First-principles data

formula	system	theory	remark	ε(+2/+1) − E$_{VBM}$, SnO [eV]	ε(+1/0) − E$_{VBM}$, SnO [eV]
oxygen vacancy (V_O) close to the interface of SnO(001) with amorphous Al$_2$O$_3$	distance from interface 1 into the SnO: 2.7 Å	HISS	one site in one model; one charge is only metastable; includes a wider rearrangement of the stack; an unsure charge correction; the same calculation in HSE06 missed its lab check	1.10	2.37